Calculated properties

[PBEsol] rhodium in Fm-3m, random substitution of rhodium by tin, 12.0 defects per 100 lattice sites: rms displacement u_rms of atoms from their lattice sites = 0.09 Å, largest eigenvalue of the strain tensor relative to the volume-matched perfect crystal, in any cell, accurate to within 2 points = 0.3 %
[ωB97M-V//ωB97X-D3(BJ)] gas-phase dissociation Fe(CO)4(PMe3)⁻ (in loosely held pieces) → Fe(CO)4⁻ + PMe3 (remark: not checked against measurements; the double hybrid and the other functionals disagree): energy of dissociation at 0 K = 0.29 eV
[HISS] H at an interstitial site in amorphous In-Ga-Mg oxide (In:Ga:Mg = 1:1:1 at. ratio), realization no. 4 of the 154-atom cell (remark: a learned potential made the glass; the activation energy is too high, to judge by measurements on In-Ga-Zn oxides): effective long-range hopping barrier with the deepest site as energy zero, charge +1 = 1.40 eV
[LAK on r2SCAN geometries] amorphous mixed oxide of indium, gallium and zinc in the atomic proportions 2:3:1, Ga atom (bonded to 4 O at 1.81 to 1.87 Å) (the 2nd highest in coupling of 3 such), defect-free, melt-quenched sample 7 (remark: such values missed their lab check; a learned potential made the glass): nuclear quadrupole coupling constant C_Q of ⁷¹Ga = -5.8 MHz
[ωB97M-V/SMD//B3LYP-D4] cleavage of the SiH-Si bond beneath the dimer of the H-capped Si9 cage model of Si(100) by HF2⁻ in water, 3 additional explicit H₂O, etchant at 1 mol L⁻¹, associative reaction path (remark: this method missed its lab check; the change with temperature is unreliable): maximum Gibbs energy rise from the reactants or any minimum to a later transition state at 80 °C = 112.3 kJ/mol, log10(k_Eyring/s⁻¹) per bond at 80 °C with 1 mol/L etchant = -3.7
[r2SCAN+rVV10] amorphous InGaZnO4 surface model (OH coverage = 6.9 nm⁻²), band of the Mo-Cl stretch of Cl bonded to Mo (mixed with the In-O stretch of OH bonded to Ga and In; one mode per cell) at the reacting site before the step O-MoO2Cl* + H2O → O-MoO2(OH)* + HCl (earlier: MoO2Cl2 binds at O-H and loses Cl as HCl), A_cell = 1.2 nm² (remark: not checked against measurements; one small patch, and a learned potential made the glass; less sure, as it couples to atoms that were held): I_IR per cell (E ⊥ surface) = 9.3 km/mol
[HISS + one-dimensional multiphonon theory with HSE06 coupling] 4H-silicon carbide, Mg–Si complex (MgSi–SiC), on the quasi-cubic site of C and the quasi-cubic site of Si, net spin 1 μB at charge -1 and 0 μB at charge -2 (remark: the pair isn't bound at some charges; depends on where the coupling is taken; such values missed their lab check badly, and real capture can be far faster): electron capture cross section by direct multiphonon emission at 300 K for the defect in charge state -1 = 2.8e-20 cm²
[DD-PBE0 on HSE06 geometries] monoclinic hafnium oxide, Ta–Y complex (TaHf–YHf), charge +1, spin 1/2, about C1 symmetry, nucleus: Hf with 7 O at 2.03 to 2.29 Å, 2.14 Å from the atom with the most spin (remark: the isotropic part lacks core polarization): Hf-177 isotropic HFCC = -17.3 MHz, ¹⁷⁷Hf anisotropic hyperfine parameter b (A∥ = a + 2b) = -0.77 MHz